{"compound": "Li5Ru6Rh4Si5", "space_group": "I4/mmm", "method": "DFT-r2SCAN", "density [g/cm³]": 8.31, "cohesive energy per atom [eV per atom]": 5.09, "D(E_F) [per eV per atom]": 0.66}
{"compound": "Ag1 Cl6 K1 Mn1", "space_group": "I-4", "method": "r²SCAN+U", "density [g/cm³]": 2.91, "decomposition energy (negative if stable) [meV atom⁻¹]": 60, "D(E_F) [per eV per atom]": 0.18}
{"compound": "Cs4 Mo2 O9", "space_group": "Cm", "method": "r²SCAN+U", "density [g/cm³]": 4.29, "decomposition energy (negative if stable) [meV atom⁻¹]": 43}
{"compound": "B3 Ba1 Cl1 O5", "space_group": "P-42_1m", "method": "DFT-r2SCAN", "density [g/cm³]": 3.39, "decomposition energy (negative if stable) [meV atom⁻¹]": 81, "cohesive energy per atom [eV per atom]": 6.30}
{"compound": "PdCuSn", "space_group": "P63/mmc", "method": "DFT-r2SCAN", "density [g/cm³]": 10.04, "decomposition energy (negative if stable) [meV atom⁻¹]": 151, "cohesive energy per atom [eV per atom]": 3.94, "D(E_F) [per eV per atom]": 0.32}
{"compound": "CoFeVO5", "space_group": "C2/m", "method": "r²SCAN+U", "density [g/cm³]": 3.94, "decomposition energy (negative if stable) [meV atom⁻¹]": 37}
{"compound": "Ba3 Cu1 Ge5", "space_group": "P-62m", "method": "r²SCAN+rVV10", "density [g/cm³]": 5.84, "cohesive energy per atom [eV per atom]": 4.06, "D(E_F) [per eV per atom]": 0.28}
{"compound": "Mg1 O4 W1", "space_group": "C2", "experiment": "Mg1 O4 W1 (P2/c): density = 6.89 g/cm³", "method": "DFT-PBE", "density [g/cm³]": 2.76, "decomposition energy (negative if stable) [meV atom⁻¹]": 23, "cohesive energy per atom [eV per atom]": 6.15}